{"compound": "skippenite (Bi₂TeSe₂)", "experiment": "density = 7.94 g/cm³ (tetradymite structure, from X-ray cell)", "method": "rev-vdW-DF2", "calculated density [g cm⁻³]": 7.56, "decomposition energy ΔE_d (compound minus competing phases) [meV per atom]": 37}
{"compound": "In₂Te₂S₃", "space_group": "Cm, No. 8", "system": "non-spin-polarized", "method": "r2SCAN", "calculated density [g cm⁻³]": 4.74, "cohesive energy per atom [eV per atom]": 3.04}
{"compound": "Hf₃Dy₅N₈", "space_group": "R3̄m, No. 166", "method": "r2SCAN", "atomic volume [Å³ per atom]": 13.2}
{"compound": "Ni₂SbTe", "space_group": "P6̄m2, No. 187", "method": "LDA", "atomic volume [Å³ per atom]": 16.8}